Computed values

According to DFT-HSE06, a film with its surfaces parallel to the (100) planes of Al3 Au3 La1 (about 9 Å thick, orientation given in the ordered crystal's axes, with gallium in place of the outermost aluminum) has a workfunction of 4.00 eV.

When Fe (Im-3m) is measured, the work function is 4.65 eV (polycrystal, preferred literature value). According to DFT-HSE06, the (0001) surface of elemental iron (Fe) [R-3m] (13.5 Å thin film) has a workfunction of 4.63 eV.